Computed values

| Compound | System | Theory | Remark | Fragmentation energy at 0 K [eV] |
|---|---|---|---|---|
| gas-phase dissociation InMe2(iPr)⁻ → InMe2⁻ + iPr | - | ωB97M-V//ωB97X-D3(BJ) | not checked against measurements | 1.38 |
| gas-phase dissociation Si(OMe)3(StBu)⁻ (in loosely held pieces) → Si(OMe)2(StBu)⁻ + OCH3 | - | ωB97M-V//ωB97X-D3(BJ) | not checked against measurements | 3.67 |
| gas-phase unimolecular decomposition of the Ge(SH)3 cation to the Ge(SH)2 cation and neutral SH | - | ωB97M-V//ωB97X-D3(BJ) | not checked against measurements | 3.25 |
| gas-phase reaction VOBr3⁻ → VBr3⁻ + O | - | ωB97M-V//ωB97X-D3(BJ) | not checked against measurements; unsure, as CCSD(T) disagrees | 5.67 |
| the gas-phase dissociation RuBr4⁻ → RuBr3 + Br⁻ | - | ωB97M-V//ωB97X-D3(BJ) | not checked against measurements; a ground state's spin is unsure | 2.72 |
| the gas-phase dissociation PdH2⁺ (rearranged) → PdH + H⁺ | - | ωB97M-V//ωB97X-D3(BJ) | not checked against measurements | 8.02 |
| gas-phase dissociation GeH2(NCMe)⁻ (in loosely held pieces) → GeH2⁻ + MeCN | NCMe: acetonitrile | ωB97M-V//ωB97X-D3(BJ) | not checked against measurements | 0.48 |
| gas-phase reaction B(CF3)2⁻ → B(CF3)⁻ + CF3 | - | ωB97M-V//ωB97X-D3(BJ) | not checked against measurements; a ground state's spin is unsure | 4.34 |